With hybrid DFT (HSE06), we obtain for Mo2RuIr5Al4 (space group I4/mmm) (+1.6% uniaxial strain along [100], other dimensions held) a theoretical band gap of 0.00 eV.

Calculations on KGeO6I (space group P312) with DFT (r2SCAN) (remark: doubtful) yield a hole mass (harmonic mean over directions) of 4.942 m_e.

With SCAN+rVV10, we obtain for Mg3Zn4S5Se2 (space group R3m, No. 160) (remark: doubtful: the cell isn't fully relaxed) a volume of 21.4 Å³ per atom.

Calculations on ZrAgGa (space group C2/m, No. 12) with BEEF-vdW yield an energy of formation of -0.26 eV per atom.

With hybrid DFT (HSE06), we obtain for β-cristobalite AlPO4 an energy of formation of -2.85 eV per atom. Experiment gives AlPO4 (phase not stated) a formation enthalpy of -1733.8 kJ/mol (single crystal, 298 K).

Calculations on CaZn5Te6 (space group P3m1, No. 156) with DFT (r2SCAN) yield an energy of formation of -0.70 eV per atom.

Calculations on CdMn2SnO6 (space group R3, No. 146) (constrained to the ZnMn2SnO6 lattice) with DFT (r2SCAN) yield a net moment of 0.80 μB per atom.

With DFT (PBEsol), we obtain for Y2AsBi (space group P4/nmm, No. 129) a lowest optical phonon at the zone centre (negative if imaginary) of -38.31 cm⁻¹.

Calculations on SrMgTi2O6 (space group Fm-3m) with WC (remark: doubtful) yield a hole mass (harmonic mean over directions) of 1.267 m_e.

With DFT (PBEsol), we obtain for Hf2ZrTiO8 (space group Cmmm, No. 65) a bulk modulus of 223 GPa.

Calculations on IrCo2GeSi2 (space group P4mm, No. 99) with MS-PBEl yield an energy of formation of -0.26 eV per atom.

With hybrid DFT (HSE06), we obtain for Sb2Te3 (space group P21/m) (remark: doubtful) a hole mass (harmonic mean over directions) of 0.519 m_e. When Sb2Te3 (R-3m) is measured, the hole mass is 0.34 m_e (300 K).